[r2SCAN+rVV10] hydroxylated monoclinic HfO₂(1̄11) with terminal and bridging OH densities of 2.3 and 2.3 nm⁻² respectively, band of the O-H stretch of hydrogen-bonded OH bonded to two Hf (the lower in wavenumber of 2 such; one mode per cell) at the reacting site after the step O-H* + MoOCl4 → O-MoOCl3* + HCl, in-plane cell area of 1.3 nm² (remark: such values missed their lab check in r2SCAN+rVV10; other bonds also changed, which the equation doesn't show; the product may have lower forms; rough for a hydrogen-bonded group): anharmonic frequency (Morse estimate) = 3140 cm-1
[r2SCAN+rVV10] α-cristobalite SiO₂(101) with a single-silanol density of 4.9 nm⁻², band of the O-H stretch of hydrogen-bonded OH bonded to Si (the lower in wavenumber of 2 such; one mode per cell) at the reacting site after the step Ru(chd)(CO)3 → Ru(chd)(CO)2* + CO (chd = 1,3-cyclohexadiene), in-plane cell area of 1.6 nm² (remark: such values missed their lab check in r2SCAN+rVV10; the product may have lower forms; rough for a hydrogen-bonded group): anharmonic frequency (Morse estimate) = 3478 cm-1
[r2SCAN+rVV10] ZB ZnS(110) at a coverage of 1 H₂S per top-layer Zn (2/3 as H₂S*, 1/3 as SH* + H*), band of the S-H stretch of weakly hydrogen-bonded SH2 bonded to Zn (the 4th highest in wavenumber of 4 such; one mode per cell), in-plane cell area of 1.2 nm² (remark: rough for a hydrogen-bonded group): anharmonic frequency (Morse estimate) = 2123 cm-1
[r2SCAN+rVV10] AlN(101̄0) fully covered with Al–OH and N–H groups (one adsorbate per top-layer Al or N), band of the O-H stretch of hydrogen-bonded OH bonded to Al and Hf (one mode per cell) at the reacting site after the step O-H* + HfCl4 → O-HfCl3* + HCl, in-plane cell area of 0.9 nm² (remark: the product may have lower forms; rough for a hydrogen-bonded group): anharmonic frequency (Morse estimate) = 3243 cm-1